Ag3Te (11-20) (space group P63/mmc), 9.2 Å thick layer / DFT-HSE06 / calculated band-gap energy 0.0 eV
SrCa2P2 (space group P-3m1) / DFT-HSE06 / calculated band-gap energy 2.4 eV
Hf2Ta3VC6 (space group C2/m) / DFT-r2SCAN / calculated band-gap energy 0.0 eV
In5N2PAs2 (100) (space group Imm2), 7.8 Å thick layer / mBEEF / calculated band-gap energy 0.9 eV
ZrMoSi (100) (space group Pnma), 13.9 Å thick layer / DFT-r2SCAN / calculated band-gap energy 0.0 eV
MgAg2GeS4 (100) (space group I-4), 11.3 Å thick layer / DFT-HSE06 / calculated band-gap energy 2.3 eV
LiGdO2 (100) (space group Pnma), 11.3 Å thick layer / DFT-HSE06 / calculated band-gap energy 4.7 eV
KGdTe2 (11-20) (space group R-3m), 8.9 Å thick layer / DFT-HSE06 / calculated band-gap energy 2.1 eV
Ti4InSbN2 (11-20) (space group P-6m2), 6.3 Å thick layer / DFT-PBEsol / calculated band-gap energy 0.0 eV
Hf2TiTe6 (space group R-3), 2D sheet, 2 ML / HSE06+D3(BJ) / calculated band-gap energy 0.0 eV
CoPdNi5 (11-20) (space group R3m), 6.3 Å thick layer / DFT-PBEsol / calculated band-gap energy 0.0 eV
HfTiCu (110) (space group P4/nmm), 6.5 Å thick layer / HISS / calculated band-gap energy 0.0 eV
Hf4VN4 (space group I4/m), (110) surface, 14.6 Å film / PBEsol+DMFT / calculated band-gap energy 0.0 eV
Mg3Hf2TiN6 (space group C2/m) / HSEsol / calculated band-gap energy 1.7 eV
Mg2Cd2HgSeTe4 (space group C2) / r²SCANh / calculated band-gap energy 1.9 eV
IrCoCuAl (110) (space group F-43m), 6.2 Å thick layer / HSE03 / calculated band-gap energy 0.0 eV